Calculated properties

Ca2MgWN4 [Pmn21]
functional: DFT (r2SCAN)
volume: 15 Å³ per atom

Ir1 Si3 Th1 [I4mm, tetragonal]
functional: r2SCAN+D3(BJ)-ATM+SOC
volume: 17 Å³ per atom

Cd4HgS4Se [R3m]
functional: DFT (PBEsol)
volume: 25 Å³ per atom

Al1 As3 Ga2 [P31m, trigonal]
functional: PET-MAD-S 1.6 (machine-learned potential)
volume: 23 Å³ per atom

As2 Ba3 In2 P2 [Cm, monoclinic]
functional: hybrid DFT (HSE06)
volume: 31 Å³ per atom

Au2 Si2 Yb1 [I4/mmm, tetragonal]
functional: MACE-MPA-0 (machine-learned potential)
volume: 19 Å³ per atom

S2 Se1 Zn3 [P31m, trigonal]
functional: DFT (r2SCAN)
volume: 21 Å³ per atom

La5 S4 Tl1 [I4/m, tetragonal]
functional: DFT (r2SCAN)
volume: 27 Å³ per atom

Ca1 O6 Sr1 Zr2 [Pmn2_1, orthorhombic]
functional: DFT (r2SCAN)
volume: 13 Å³ per atom

Al7 Hg2 In1 Sb8 Te2 [Pm, monoclinic]
functional: DFT (r2SCAN)
volume: 31 Å³ per atom

Hf3 S2 Se6 Ti1 [C2, monoclinic]
functional: rev-vdW-DF2
volume: 23 Å³ per atom

Ba2 Pb1 Sr2 Te5 [Amm2, orthorhombic]
functional: DFT (PBEsol)
volume: 38 Å³ per atom

K1 Li1 O2 Zn1 [C2/m, monoclinic]
functional: DFT (r2SCAN)
volume: 13 Å³ per atom

Cs2 H4 Pd1 [I4/mmm, tetragonal]
functional: DFT (r2SCAN)
volume: 25 Å³ per atom

Ir1 Mg1 Ni1 Sc1 [F-43m, cubic]
functional: r2SCAN+rVV10
volume: 15 Å³ per atom

Cd1 Se5 Sn4 [I4/m, tetragonal]
functional: PET-MAD-S 1.6 (machine-learned potential)
volume: 27 Å³ per atom

As1 Li2 Se4 Tl1 [I-42m, tetragonal]
functional: AM05
volume: 25 Å³ per atom

CoCu2 [P-6m2]
functional: PET-OMat-S (machine-learned potential)
volume: 11 Å³ per atom

Fe2 Ni3 Pt4 [C2/m, monoclinic]
functional: PET-OMat-S (machine-learned potential)
volume: 13 Å³ per atom

S1 Se2 Y2 [Immm, orthorhombic]
functional: DFT (PBEsol)
volume: 27 Å³ per atom

CaMnSb2 [P4/nmm]
functional: DFT (PBEsol)
remark: not the ground state
volume: 24 Å³ per atom

Br2 Cl4 Cs2 Ir1 [I4/mmm, tetragonal]
functional: MACE-MPA-0 (machine-learned potential)
volume: 35 Å³ per atom

C1 Hf4 N3 [P-3m1, trigonal]
functional: MACE-MPA-0 (machine-learned potential)
volume: 12 Å³ per atom

As1 In1 P2 Se6 [P2_1, monoclinic]
functional: DFT (r2SCAN)
volume: 28 Å³ per atom

K1 S1 Tl1 [Pnma, orthorhombic]
functional: SevenNet-l3i5 (machine-learned potential)
volume: 32 Å³ per atom

In5P4Sb [Cm]
functional: r2SCAN+D3(BJ)-ATM
volume: 27 Å³ per atom

YScTi2V2Ir4 [C222]
functional: DFT-LDA
volume: 17 Å³ per atom

Au1 In3 [Pmmn, orthorhombic]
functional: DFT (r2SCAN)
volume: 24 Å³ per atom

Al1 Ga3 S1 Te3 [Cm, monoclinic]
functional: HSE06+D3
volume: 28 Å³ per atom

FeRh4Ni [Pm]
functional: DFT (r2SCAN)
volume: 13 Å³ per atom

Ag1 Cr2 S4 [C2/m, monoclinic]
functional: PET-OMat-S (machine-learned potential)
volume: 18 Å³ per atom

Ge3 Mo1 Si3 W2 [I4mm, tetragonal]
functional: DFT (PBEsol)
volume: 14 Å³ per atom